Simulation summary

## aqueous [Co(NH3)(OH)(H2O)4]²⁺, octahedral, singlet
B3LYP-D4/C-PCM with no outer waters results
highest harmonic frequency: 3792 cm⁻¹